First-principles data

[GFN1-xTB (tight binding)] ordered In0.2Ga0.8P0.2As0.8 in R3m: bulk modulus = 61 GPa
[HSE] intermetallic HfRhNiCu in Pmmm: D(E) averaged from about 0.2 eV below to about 0.2 eV above EF = 0.230 states/eV per atom, average band velocity magnitude at EF = 3.457 10⁵ m/s
[DFT-LDA] GeS4Tl2Zn in I-42m: electron band mass = 0.30 m_0
[HSE] ordered In0.5Al0.5Sb in P3m1: calculated lowest direct band-gap energy E_dir = 1.057 eV
[PET-OMAD-S (machine-learned potential)] intermetallic V4FeW3 in Im-3m (remark: without LO-TO splitting): maximum zone-center phonon frequency (no LO-TO splitting) = 313 cm-1
[GGA-PBEsol] ordered Ti0.5Zr1.5NbN3 in P-6m2: bulk modulus = 290 GPa
[GGA-PBEsol] scandium copper aluminum oxide (ScCu3Al2O6) in P-3m1: volume per atom = 10.8 A^3/atom
[PET-MAD-S 1.6 (machine-learned potential)] ordered Zn0.5Cd0.5N6 in P1: bulk modulus = 17 GPa
[HSE] AlGa3N3P in Pm, ε_[100] = +1.6%, uniaxial: volume per atom = 13.2 A^3/atom
[r²SCAN] manganese germanide (Mn3Ge) in I4/mmm, -1% biaxial strain parallel to (100) (remark: not the ground state): D(E) averaged from about 0.2 eV below to about 0.2 eV above EF = 0.615 states/eV per atom, average band velocity magnitude at EF = 3.554 10⁵ m/s, spin polarisation of the electronic states near the Fermi level = -23.24 %, maximum spin magnetic moment on a single atom = 3.455 μ_B, E_strained − E_unstrained = 62.01 meV/atom, average in-plane normal stress (+ tensile, − compressive) = -9.289 GPa; vs experiment: unstrained Mn3Ge (D0_22, I4/mmm): ordered moment 1.7 μB (for Mn, 298 K, composition Mn3.4Ge, site II, alternative solution)
[r²SCAN] CHf4N in Cmmm: volume per atom = 15.8 A^3/atom
[r²SCAN] CGe5 in P21, ε_[010] = +1.5%, uniaxial (remark: doubtful): E_strained − E_unstrained = 0.442 meV/atom
[PET-OMat-S (machine-learned potential)] Ca4TeSI2 in P2/m, on the lattice of Ba4TeSI2 (remark: without LO-TO splitting): maximum zone-center phonon frequency (no LO-TO splitting) = 175 cm-1
[PET-MAD-S 1.6 (machine-learned potential)] MoNb4N5 in P-6m2: lowest ω_opt(Γ) (< 0 if imaginary) = 98.04 cm-1
[r²SCAN] copper thallium selenide (CuTlSe2) in P-4m2: second-order elastic constant C44 = 26.77 GPa, Hill-averaged Poisson ratio = 0.350, isotropic aggregate VP = 3.373 km/s, polycrystalline transverse sound velocity = 1.622 km/s, Debye temperature from elastic wave velocities = 183.9 K
[DFT-LDA] Al2NP in Pmc21, -1% biaxial strain parallel to (010): calculated Eg = 0.45 eV